At the r2SCAN level, Tl2Au4S3 [Pmmn, orthorhombic] shows an enthalpy of formation of -0.31 eV/atom.

According to r2SCAN, Ni8Pt2Sn [C2/m, monoclinic] has a Sn-site Vzz of -1.47 ×10²¹ V/m² and a ηQ(Sn) of 0.89.

At the r2SCAN+U level, ordered Ba0.5Ca0.5CoF4 [P-1, triclinic] shows an absolute value of the nuclear quadrupole coupling constant of calcium of 2.08 MHz, a highest nuclear quadrupole resonance frequency of calcium of 0.411 MHz, a Co-site Vzz of -4.30 ×10²¹ V/m², a ηQ(Co) of 0.89, an absolute value of the nuclear quadrupole coupling constant of cobalt of 43.6 MHz and a highest nuclear quadrupole resonance frequency of cobalt of 8.55 MHz.

At the r2SCAN level, La2ScAlS6 [P21/c] shows a hole effective mass at 11 degrees from the crystallographic c direction of 0.41 mₑ, a mh* along b of 1.1 mₑ and a mh* (11° from a*) of 1.7 mₑ.